Calculated properties

monoclinic ordered Al2Se1.5S0.5Te (Cm) by HSE06 -> energy of formation -0.9 eV per atom
monoclinic MgMnMo2O8 (P2), 1 + 1 superlattice by WC (remark: doubtful: it includes the strain energy of another functional's geometry) -> energy of formation -2.1 eV per atom